C diffusion along the Σ19 (116)[1-10] symmetric tilt grain boundary in bcc Mo
functional: DFT-r2SCAN
remark: this method missed its lab check
C interstitial migration barrier along [11̄0]: 1.04 eV
C interstitial migration barrier along [331̄]: 3.42 eV